Calculated properties

Within harmonic transition-state theory on rev-vdW-DF2, the reaction SiCl2* → SiCl* + Cl* on Mo(110) precovered with 14.3 Si per nm² (1.12 nm² cell) (remark: this method missed its lab check on clean surfaces' barriers) is found to have a base-10 logarithm of the per-site reverse rate constant in s⁻¹ at 300 °C and unit coverages of 5.9 and a log10 of the reaction probability per incident gas molecule at 300 °C of 0.0.
Within harmonic transition-state theory on r2SCAN+rVV10//rev-vdW-DF2, the reaction Ru(dmbd)(CO)2* → Ru(CO)2* + dmbd* on Ru(10-15) (dmbd: 2,3-dimethylbutadiene) (remark: the same calculation in rev-vdW-DF2 missed its lab check on barriers) is found to have a base-10 logarithm of the per-site reverse rate constant in s⁻¹ at 300 °C and unit coverages of 6.7.
Within harmonic transition-state theory on RPBE//rev-vdW-DF2, Mo(OH)Cl4_ads → MoOCl4_ads + H_ads on silicon-terminated tetragonal MoSi2(112) (remark: the surface itself rearranges) is found to have a base-10 logarithm of the per-site reverse rate constant in s⁻¹ at 300 °C and unit coverages of 2.0.
CH2CHCHCH2(a) → CH2CHCHCH(a) + H(a) on the Si-terminated (111) face of TiSi2, Strukturbericht C54 was studied in harmonic transition-state theory on rev-vdW-DF2 (remark: this method missed its lab check on barriers; the surface itself rearranges), where its base-10 logarithm of the per-site reverse rate constant in s⁻¹ at 300 °C and unit coverages equals 5.1.
H transfer to the surface, BHOC(CH3)(CHC(CH3)(O))* → BOC(CH3)(CHC(CH3)(O))* + H*, on Rh(211) was studied in harmonic transition-state theory on rev-vdW-DF2 (remark: this method missed its lab check on barriers), where its base-10 logarithm of the per-site reverse rate constant in s⁻¹ at 300 °C and unit coverages equals 6.2.
the reaction H2* + Cl* → HCl* + H* on Al-terminated θ-CuAl2(001) precovered with 9.6 Cl per nm² (surface cell area 1.46 nm²) was studied in harmonic transition-state theory on rev-vdW-DF2 (remark: this method missed its lab check on clean surfaces' barriers; the surface itself rearranges; the layer has a lower arrangement that the search missed; the barrier may be too high, as the path starts above the reactants' lowest state; may include a further rebuilding of the surface), where its base-10 logarithm of the per-site reverse rate constant in s⁻¹ at 300 °C and unit coverages equals 4.1.
the reaction Ti(CH3CH(CH3)O)* → Ti(CH3C(CH3)O)* + H* on Al-terminated Al3Ti(110) was studied in harmonic transition-state theory on r2SCAN+rVV10//rev-vdW-DF2 (remark: the same calculation in rev-vdW-DF2 missed its lab check on barriers; may include the slab's own magnetism; the barrier may be too low, as DFT didn't follow the whole path), where its base-10 logarithm of the per-site reverse rate constant in s⁻¹ at 300 °C and unit coverages equals 9.5.